First-principles data

vdW-DF-C09 gives a zinc dopant on a gallium site in tetragonal Co2 Ga1 Zr5 (I4/mcm) (1 in 4) an electronic DOS in a window of about ±0.4 eV centered on the Fermi energy of 1.186 states/eV per atom.

DFT-HSE06 gives Mg4Co3RhSi2 (Amm2) an electronic DOS in a window of about ±0.4 eV centered on the Fermi energy of 0.326 states/eV per atom.

DFT-r2SCAN predicts that trigonal Au2 Mo1 Pd2 (P-3m1) has an electronic DOS in a window of about ±0.4 eV centered on the Fermi energy of 0.682 states/eV per atom.

DFT-PBEsol predicts that the neutral titanium vacancy in monoclinic ordered Hf0.25Zr0.5Ti0.25N (C2/m) (32-atom cell) has an electronic DOS in a window of about ±0.4 eV centered on the Fermi energy of 0.305 states/eV per atom.

AM05 gives hexagonal Ca1 Co6 Sb4 (P-6m2) an electronic DOS in a window of about ±0.4 eV centered on the Fermi energy of 0.831 states/eV per atom, a spin polarisation near the Fermi level of -0.70 % and a maximum local spin moment of 0.022 μ_B.

r2SCAN+D3(BJ) predicts that Mo substituting for V in A15 V3Pd (Pm-3n) (16.7% Mo) has an electronic DOS in a window of about ±0.4 eV centered on the Fermi energy of 1.192 states/eV per atom.

TM predicts that a cerium dopant on a titanium site in epsilon-Ti2N (12.5% Ce) has an electronic DOS in a window of about ±0.4 eV centered on the Fermi energy of 0.821 states/eV per atom.

r2SCAN+SOC gives a cobalt dopant on a nickel site (site 1 of 2) in orthorhombic Ag1 Bi1 In4 Ni6 (Imm2) (1 in 18) an electronic DOS in a window of about ±0.4 eV centered on the Fermi energy of 0.552 states/eV per atom.

r2SCAN+SOC gives a tantalum dopant on a hafnium site in tetragonal Al5 Hf1 Ir1 (P4/mmm) (1 in 4) an electronic DOS in a window of about ±0.4 eV centered on the Fermi energy of 0.340 states/eV per atom.

HSE12s predicts that orthorhombic Au3 Ba4 Zn1 (Pmm2) has an electronic DOS in a window of about ±0.4 eV centered on the Fermi energy of 0.664 states/eV per atom.

DFT-r2SCAN predicts that an aluminum dopant on a silicon site in tetragonal ordered LaRuGe0.5Si0.5 (P4mm) (1 in 4) has an electronic DOS in a window of about ±0.4 eV centered on the Fermi energy of 0.677 states/eV per atom.

r2SCAN-L predicts that the neutral ruthenium vacancy (next to 9 Al, 1 Ni and 4 Ru) in orthorhombic Al6 Ni1 Ru3 (Amm2) (30-atom cell) has an electronic DOS in a window of about ±0.4 eV centered on the Fermi energy of 0.372 states/eV per atom.